DFT results

ZrTaW₂C₄ (#11) by HSE -> theoretical band-gap energy 0.00 eV
Ti₅NbAl₆ (#71), (001) face, 11.9 Å thick film by HSEsol -> theoretical band-gap energy 0.00 eV